Calculated properties

Crystal	Space group	System	Functional	Remark	Electron affinity (EA) [eV]
(100)-oriented silver tetrathioarsenate surface	Pmn2_1	7.7 Å slab	BLYP+D3	-	3.79
(110)-oriented ordered Sn0.75Ge0.25Se surface	P2/c	10.5 Å slab	HSE	-	3.48
(100)-oriented ordered MgS0.5Se0.5 surface	Pmmn	5.6 Å slab	r²SCAN	-	3.86
BiSb2GaSe6	-	two-dimensional (2D) nanosheet	SOGGA	-	4.71
(100)-oriented Tl3SeF surface	P2_1/m	15.2 Å slab	MS0	-	3.02
(10-10)-oriented K2HF surface	R-3m	6.7 Å slab	r²SCAN+D4	-	1.00
(100)-oriented ZnIn2SnSb4 surface	I-42m	16.0 Å slab	DFT-LDA	-	4.57
(11-20)-oriented Ga3N2P surface	P3m1	6.8 Å slab	HSE	-	3.86
scandium oxide bromide	Pmmn	two-dimensional (2D) nanosheet, 1-layer slab	DFT-LDA	-	4.32
SrCF	C2/m	(010) surface, 6.1 Å film	HSE	-	0.87
BiSbSeTe2	-	Ge substituting for Sb in a sheet, 1 in 7	HSE	doubtful	5.28
Ir2InO6	P-31m	(11-20) surface, 5.1 Å film	HISS	doubtful: this k-mesh is coarse for a metal	5.74